Simulation summary

formula	symmetry	method	product of λ and the phonons' mean square energy [meV²]	logarithmic mean energy of the phonons that couple in r2SCAN, with any correction for spin-orbit coupling [meV]
aurostibite (AuSb₂)	-	Eliashberg theory (on r²SCAN's linear response, with PBEsol's spin-orbit correction)	48.4	8.5
orthorhombic B1 Mo1 Nb1	Cmcm	r2SCAN	406	28.6
NaSn5	P-421m	Eliashberg theory (on r²SCAN's linear response, with PBEsol's spin-orbit correction)	47.4	8.2
tetragonal Pd2 Si1	I4/mmm	r2SCAN	128	15.2
Zr3C2S	P63/mmc	r2SCAN	329	33.6